Computed values

crystal  symmetry  system  theory  remark  surface energy [J/m2]
AgCuNiSn  Ama2  (010) surface, 4.5 Å film  WC  doubtful: it includes the strain energy of another functional's geometry  0.97
YbIn3  Pm-3m  (111) surface, 5.3 Å film  LDA  doubtful: it includes the strain energy of another functional's geometry  0.76
CrWCN  P3m1  (11-20) surface, 7.0 Å film  optB86b-vdW  doubtful: it includes the strain energy of another functional's geometry  3.45
Mo2V9  C2/m  (1 1 0)-oriented surface, 7.9 Å thick film  rev-vdW-DF2  doubtful: it includes the strain energy of another functional's geometry  3.05
O12Sc6Te  R-3  (10-11)-oriented surface, 11.8 Å thick film  r²SCAN  -  1.56
As2Cu4Y  P42/mnm  (1 0 0)-oriented surface, 11.0 Å thick film  r²SCAN  -  1.06
Ni2Ru5  R-3m  (11-20)-oriented surface, 6.6 Å thick film  vdW-DF2  doubtful: it includes the strain energy of another functional's geometry  1.92
AuNi3Sn3  Cm  (0 1 0)-oriented surface, 4.0 Å thick film  r²SCAN  -  1.14
Ge3Si3VW2  I4mm  (1 1 0)-oriented surface, 9.1 Å thick film  r²SCAN  -  2.07
Al5Co2Ni2Rh  P4/mmm  (1 1 0)-oriented surface, 6.1 Å thick film  GGA-PBEsol  -  2.10
Ga2MgPt2Zn2  R-3m  (11-20)-oriented surface, 4.3 Å thick film  r2SCAN+D3(BJ)-ATM  doubtful: it includes the strain energy of another functional's geometry  1.22
Ga3N2P  P3m1  (11-20)-oriented surface, 8.5 Å thick film  HSE12  doubtful: it includes the strain energy of another functional's geometry  0.64
Ta4CoSi  P4/mcc  (101) surface, 5.8 Å film  GGA-PBEsol  -  3.00
AlFe2W  P4/mmm  (1 1 0)-oriented surface, 16.1 Å thick film  HSE  doubtful: it includes the strain energy of another functional's geometry  2.56
BIn2P3  I-4m2  (1 0 0)-oriented surface, 7.5 Å thick film  r2SCAN+D3(BJ)  doubtful: it includes the strain energy of another functional's geometry  0.73
BeS2Zn  Pmc21  (0 1 0)-oriented surface, 18.8 Å thick film  PET-OMAD-S (machine-learned potential)  -  0.57